Calculated properties

NaHg3O3I (R-3, no. 148) | r2SCAN+rVV10 | magnetic moment 0.00 μB/atom
Na3Co2O5 (P-1) | r2SCAN+U | magnetic moment 0.00 μB/atom
CeTcSi2 (cerium technetium silicide) (P-1, no. 2) | GGA-PBE | magnetic moment 0.08 μB/atom
CsBi3F10 (cesium bismuth fluoride) (Fm-3m, no. 225) | HSE | magnetic moment 0.00 μB/atom